Cd4SSeTe2 (P-4m2)
functional: r2SCAN
lattice constant a: 4.454 Å
lattice constant c: 12.49 Å

MgFe2P2O8 (P1), neutral Mg self-interstitial, simulation box of 26 atoms
functional: WC
net spin moment of the cell: 14 μB
largest spin moment on one atom: 3.365 μB

HfCo5 (F-43m), neutral Co-on-Hf antisite, 24-atom cell
functional: r2SCAN
density of states within about 0.4 eV of the Fermi level: 1.023 states/eV per atom
spin polarisation near the Fermi level: -65.33 %
net spin moment of the cell: 34.52 μB
largest spin moment on one atom: 1.984 μB

Ca2ScO3 (Immm)
functional: MS0
density of states within about 0.2 eV of the Fermi level: 0.266 states/eV per atom

Au4InSi (P-1), neutral Au vacancy (site 3 of 4), 36-atom cell
functional: PBEsol
remark: doubtful: the result may have an error that comes from the set-up or the analysis
mean outward shift of the defect site's first shell of neighbours: -0.168 Å

antiperovskite Cr3PtN, Sn-for-Pt substitution, 14.3% Sn-doped
functional: PBEsol
remark: doubtful
density of states within about 0.4 eV of the Fermi level: 1.086 states/eV per atom
spin polarisation near the Fermi level: 0.60 %
largest spin moment on one atom: 0.791 μB

YAgOSe(11-20) slab (R-3m), 7.9 Å thick film
functional: HSE06
surface energy: 0.5 J/m²

NbTe2 (Cm)
functional: r²SCAN+D3(BJ)-ATM
density of states within about 0.4 eV of the Fermi level: 0.751 states/eV per atom

La3NPBi (P21/m), neutral P vacancy defect, 24-atom cell, μ_i = μ_i(pure element)
functional: HSE06
remark: doubtful: it includes the strain energy of another functional's geometry
formation energy: 3.9 eV

HfNbCN (P4mm), P substituting for N (site 1 of 4), 25% P
functional: PBEsol
density of states within about 0.4 eV of the Fermi level: 0.343 states/eV per atom

AgSb3(11-20) slab (R-3m), 12.6 Å thick film
functional: PBEsol
work function: 4.5 eV

Be2Ru(10-10) slab (P63/mmc), 11.2 Å thick film
functional: LDA
remark: doubtful: it includes the strain energy of another functional's geometry
surface energy: 3.3 J/m²

Pd3Ag4(100) slab (Immm), 7.0 Å thick film
functional: r²SCAN+D3(BJ)-ATM
work function: 4.5 eV

YSc2Pt9 (P4/mmm), neutral Pt vacancy defect (site 3 of 4), simulation box of 24 atoms
functional: TM
density of states within about 0.4 eV of the Fermi level: 0.655 states/eV per atom

Mg2LaPd (Cmcm), Al-for-Mg substitution, 1 out of 12
functional: r2SCAN
substitution energy: -0.5 eV

BaAu6Ge (R-3m)
functional: r²SCAN+D3(BJ)-ATM
formation energy: -0.3 eV per atom

C11b Cr2Al
functional: PBEsol
density of states within about 0.4 eV of the Fermi level: 0.781 states/eV per atom

LiBaBO3 (P21/c), Ga-for-B substitution, 1 out of 8
functional: HSE06
lattice constant a: 6.618 Å
lattice constant b: 7.216 Å
lattice constant c: 7.407 Å
change in volume per atom: 2.643 %

Sn4SbAs2(101) slab (I-42m), 15.7 Å thick film
functional: HSE12s
remark: doubtful: it includes the strain energy of another functional's geometry
surface energy: 0.4 J/m²

Ga4NP3(11-20) slab (P3m1), 9.2 Å thick film
functional: HSE06
ionization potential: 5.7 eV

Y3Sc7, (100) slab, approximately 8 Å thick, {110} in cubic notation, with hafnium replacing the outermost scandium
functional: LDA (VWN)
density of states within about 0.2 eV of the Fermi level: 1.729 states/eV per atom

Au2Ag8In (C2/m), (001) surface, 18.7 Å film
functional: HSE06
density of states within about 0.2 eV of the Fermi level: 0.230 states/eV per atom

Zr3Ti3GeSi2 (P-62m), (10-10) surface, 12.2 Å film
functional: PBEsol
surface energy: 2.5 J/m²

Cu3NiSe4 (P-43m)
functional: PBEsol
volume: 19 Å³ per atom